DFT results

HfMoS2 (R3m) by rev-vdW-DF2 → net magnetization 0.00 μB per atom
Pd$_3$Pb$_2$Sb (P6$_3$/mmc, #194) by DFT-PBEsol → net magnetization 0.00 μB per atom
Nb$_2$MoSiTe$_6$ (Pnma, #62) by r2SCAN+rVV10 → net magnetization 0.00 μB per atom
breithauptite (NiSb) by DFT-r2SCAN → net magnetization 0.00 μB per atom
Mg$_2$AuGa$_8$ (P4/mmm, #123) by DFT-r2SCAN → net magnetization 0.00 μB per atom
CaLu3CO3 (Pmmm) by DFT-r2SCAN → net magnetization 0.00 μB per atom
AlRhO$_3$ (R3m, #160) by DFT-HSE06 → net magnetization 0.00 μB per atom
Rb$_2$HfO$_3$ (Cmce, #64) by r2SCAN0 → net magnetization 0.00 μB per atom